{"compound": "In (indium metal)", "space_group": "P6_3/mmc", "system": "(0001) facet, 8.3 Å film", "expt.": "In (I4/mmm): mean surface energy = 0.674 J/m² (high temperature, near melting point)", "method": "PBEsol", "remark": "doubtful: it includes the strain energy of another functional's geometry", "γ_surf [J m⁻²]": 0.42}
{"compound": "BiSbSe3", "space_group": "R3m", "system": "sheet, 1 layer", "method": "HSE06", "remark": "doubtful", "ionization potential [eV]": 6.09}
{"compound": "CGe3", "space_group": "R3m", "system": "(11-20) facet, 3.7 Å film", "method": "PBE", "electron affinity (EA) [eV]": 4.09}
{"compound": "NbSi2 (niobium disilicide)", "system": "(0001)-oriented slab, about 13 Å thick", "method": "PBE", "calculated energy band gap [eV]": 0.00}